Calculated properties

| formula | symmetry | case | method | result | observed |
|---|---|---|---|---|---|
| SnMgSiGeN$_{4}$ | Cm, No. 8 | under biaxial strain of +2% in the (001) plane, other dimensions fixed | r2SCAN | energy relative to the unstrained structure 8.561 meV per atom; mean in-plane stress (negative in compression) 5.553 GPa | - |
| V2S2SeTe | P3m1 | - | LDA | net magnetization 0.00 Bohr magnetons per atom | - |
| CdGeCl$_{6}$ | - | atomically thin sheet | PBEsol | E$_{vac}$ − E$_{CBM}$ 4.95 eV | - |
| Mn$_{3}$ZnF$_{8}$ | P-42m, No. 111 | - | PBEsol | net magnetization 0.42 Bohr magnetons per atom | - |
| low cristobalite (silica) | - | - | PBE | calculated band gap 5.54 eV | SiO2 (phase not stated): band gap = 9.0 eV (indirect) |
| Sn2Si3Ge5 | I-4m2 | - | vdW-DF | lowest ω$_{opt}$(Γ) (< 0 if imaginary) 47.55 cm⁻¹ | - |
| LaCuOSe | P4/nmm | -0.5% biaxial strain in the (110) plane | r2SCAN+D3(BJ) | conduction-band effective mass 0.55 m_0 | - |
| NbMoRu$_{6}$ | P4/mmm, No. 123 | - | PET-OMat-S (machine-learned potential) | bulk modulus B 269 GPa | - |